Computed values

Task: estimate the PBEsol result for Cu self-diffusion along the Σ7 (111) twist grain boundary in fcc Cu (remark: the same calculation in r2SCAN missed its lab check).
Answer: Em of the Cu vacancy along [3-2-1] 0.69 eV, Em of the Cu vacancy along [14-5] 0.69 eV, Cu self-interstitial migration energy along [3-2-1] 0.16 eV and Cu self-interstitial migration energy along [14-5] 0.16 eV